First-principles data

| compound | case | theory | remark | result |
|---|---|---|---|---|
| Ti interstitial in hydrogenated amorphous silicon nitride (a-SiN:H, 20 at.% H) | charge state q = +2, lowest-energy site per supercell, averaged over supercells | r²SCAN | the glass is a bond-switching model | q_Bader(Ti) 1.87 e; total magnetization 0.5 Bohr magnetons |
| Ti3AlC(001)/m-HfO2(001)/Ti3AlC(001) stack | Ti atom (bonded to 2 C at 2.02 Å, 1 O at 2.05 Å and 2 Al at 2.83 to 2.91 Å; bonded to the added O; 2.2 Å into the electrode from the electrode's other outer plane) at interstitial O (4.1 Å into the electrode from the electrode's outer plane) in a stack | r²SCAN | one small model of the interface; the stack's own moments are left out | Ti Bader charge (ground state) 1.37 e |
| Ti(0001) (clean surface) | surface Ti atom (bonded to 2 H and 9 Ti; 0.1 Å above the adsorbate-free surface's top heavy atom) beside the adsorbed product of the step H2 → H* + H* (H2 dissociates at a bond to H), adsorption density 0.84 nm⁻² | r²SCAN on r²SCAN+rVV10 geometries | the product may have lower forms | Ti Bader charge (ground state) 0.47 e; QTAIM charge of Ti in the presence of the core hole, including the hole's charge -0.27 e |
| clean TiN(100) surface | surface Ti atom (bonded to 5 N, and to F of the adsorbate; level with the adsorbate-free surface's top heavy atom; one of 4 alike) beside the adsorbed product of the step WF6 → WF5* + F*, adsorption density 0.86 nm⁻² | r²SCAN on r²SCAN+rVV10 geometries | the program warned about the relaxation's electronic state; the product may have lower forms | Ti Bader charge (ground state) 1.89 e; QTAIM charge of Ti in the presence of the core hole, including the hole's charge 1.51 e; on-site spin magnetic moment μ_s of Ti (ground state, no core hole) -0.05 Bohr magnetons; μ_spin(Ti) with the core hole -0.20 Bohr magnetons |